crystal & method & formation energy (reference: atom in c-Si) [eV] \\
\hline
Si hopping along O-Si⁴⁺-O at a Si(110)/SiO2 interface, model B (around 8: Si-O-Si 129° and 139°) & HSE & 4.16 \\